Simulation summary

[GGA-PBE] SrMgSe2 (R-3m), neutral Li interstitial, under -1.5% of biaxial strain in the (0001) plane ({111} on the underlying cubic axes), 28-atom cell, from the pure elements (remark: doubtful: it includes the strain energy of another functional's geometry): formation energy = 1.0 eV
[GGA-PBE] Al2As2GaP (P3m1, No. 156), neutral aluminum-on-gallium antisite (Al_Ga), 24-atom cell, from the pure elements: formation energy = -0.3 eV
[revPBE] Al6N5P (P3m1), neutral N vacancy (site 5 of 5), 36-atom cell, from the pure elements (remark: doubtful: it includes the strain energy of another functional's geometry): formation energy = 5.8 eV
[PET-OMat-S+D3(BJ) (machine-learned potential)] AsGaInP (P3m1, No. 156), neutral vacant indium site (Va_In), 36-atom cell, from the pure elements: formation energy = 3.6 eV
[PBE+D3(BJ)] Ga2SSe (P3m1, No. 156), neutral gallium-on-selenium antisite (Ga_Se) (site 2 of 2), 32-atom cell, from the pure elements: formation energy = 3.1 eV
[r²SCAN] Mg5O6Zn (Cm, No. 8), neutral vacant magnesium site (Va_Mg) (site 5 of 5), 36-atom cell, from the pure elements: formation energy = 8.8 eV
[r²SCAN] GeSi11 (Cm), neutral Si vacancy (site 9 of 11), 36-atom cell, Ge-rich (remark: doubtful): formation energy = 3.4 eV
[GGA-PBEsol] rutile GeO2 (P4_2/mnm, No. 136), neutral vacant oxygen site (Va_O), 24-atom cell, Ge-rich: formation energy = 2.0 eV
[rev-vdW-DF2] MoSe4W (Pmmn, No. 59), neutral vacant tungsten site (Va_W), 24-atom cell, from the pure elements: formation energy = 4.7 eV
[PBE+D3(BJ)] InGa2Sb3 (P3m1), neutral Sb vacancy (next to 1 Ga and 3 In), 24-atom cell, from the pure elements (remark: doubtful: it includes the strain energy of another functional's geometry): formation energy = 2.1 eV
[LDA] Mg2O3Zn (P2_1/m, No. 11), neutral vacant zinc site (Va_Zn), 24-atom cell, from the pure elements: formation energy = 5.6 eV
[r²SCAN] spinel N4Sn3 (Fd-3m, No. 227), neutral vacant tin site (Va_Sn) (4-fold site), 28-atom cell, Sn-rich: formation energy = 8.1 eV
[rSCAN] C15 ZrV2 (Fd-3m), neutral V-on-Zr antisite, 24-atom cell, V-rich (remark: doubtful: it includes the strain energy of another functional's geometry): formation energy = 0.6 eV
[r²SCAN+rVV10] Au4KSn2 (I4/mcm, No. 140), neutral potassium self-interstitial (K_i), 28-atom cell, from the pure elements (remark: doubtful: it includes the strain energy of another functional's geometry): formation energy = 0.1 eV
[r²SCAN+D3(BJ)] Ge3N8Si3 (P-6, No. 174), neutral hydrogen at an interstitial site (H_i), 28-atom cell, from the pure elements (remark: doubtful: it includes the strain energy of another functional's geometry): formation energy = 3.1 eV
[PET-OMat-S+D3(BJ) (machine-learned potential)] Ga3InS4 (P3m1, No. 156), neutral vacant gallium site (Va_Ga) (site 2 of 3), 32-atom cell, from the pure elements: formation energy = 3.2 eV
[PET-MAD-S 1.6 (machine-learned potential)] In2Li2S3Se (C2, No. 5), neutral vacant selenium site (Va_Se), 48-atom cell, from the pure elements: formation energy = 2.4 eV
[LDA] AlB4GaN6 (P3m1, No. 156), neutral aluminum-on-gallium antisite (Al_Ga), 48-atom cell, from the pure elements (remark: doubtful: it includes the strain energy of another functional's geometry): formation energy = -2.1 eV
[PET-OMat-S (machine-learned potential)] AlCZr2 MAX phase, neutral vacant aluminum site (Va_Al), 32-atom cell, from the pure elements: formation energy = 2.3 eV
[GGA-PBEsol] GeHf2O8Si (I-4, No. 82), neutral germanium-on-hafnium antisite (Ge_Hf) (site 2 of 2), 24-atom cell, from the pure elements (remark: doubtful): formation energy = 7.8 eV
[GGA-PBEsol] CTaW (P3m1, No. 156), neutral vacant tantalum site (Va_Ta), 27-atom cell, from the pure elements: formation energy = 4.6 eV
[GGA-PBEsol] AlAsPSc (Pmn2_1, No. 31), neutral aluminum self-interstitial (Al_i), 32-atom cell, from the pure elements: formation energy = -0.1 eV
[SevenNet-0 (machine-learned potential)] LiS2Sb (C2/c, No. 15), neutral vacant sulfur site (Va_S), 32-atom cell, from the pure elements: formation energy = 0.0 eV
[GGA-PBEsol] α-Sn (Fd-3m, No. 227), neutral vacancy (Va_Sn), 32-atom cell, from the pure elements (remark: doubtful): formation energy = 1.9 eV; vs experimental value: Sn (I41/amd): vacancy formation energy 0.51 eV (single-vacancy assignment uncertain)
[PET-OMAD-S (machine-learned potential)] rock-salt InP (Fm-3m), neutral In vacancy, 32-atom cell, In-rich: formation energy = 2.2 eV
[GGA-PBE] SSeW (P-6m2, No. 187), neutral vacant tungsten site (Va_W) (next to 6 Se), 24-atom cell, from the pure elements (remark: doubtful: it includes the strain energy of another functional's geometry): formation energy = 4.4 eV
[MACE-MPA-0 (machine-learned potential)] AgCu3O2 (R-3m, No. 166), neutral silver-on-copper antisite (Ag_Cu), 24-atom cell, from the pure elements: formation energy = 0.6 eV
[AM05] AlGaNP (R3m, No. 160), neutral aluminum-on-phosphorus antisite (Al_P), 28-atom cell, from the pure elements (remark: doubtful: it includes the strain energy of another functional's geometry): formation energy = 1.9 eV
[GGA-PBEsol] AlMn3Ni4 (Im-3m, No. 229), neutral vacant nickel site (Va_Ni), 32-atom cell, from the pure elements: formation energy = 1.2 eV
[PBE+D3(BJ)] MoNbS8W2 (Pmm2, No. 25), neutral vacant tungsten site (Va_W) (site 2 of 2), 24-atom cell, from the pure elements: formation energy = 6.7 eV
[r²SCAN] N8Nb5Ta3 (Pm, No. 6), neutral vacant nitrogen site (Va_N) (site 2 of 4), 32-atom cell, from the pure elements (remark: doubtful: it includes the strain energy of another functional's geometry): formation energy = 3.1 eV
[r²SCAN+D3(BJ)-ATM] S3SeSn2, neutral vacant selenium site (Va_Se) in a sheet, 36-atom cell, from the pure elements (remark: doubtful: it includes the strain energy of another functional's geometry): formation energy = 1.7 eV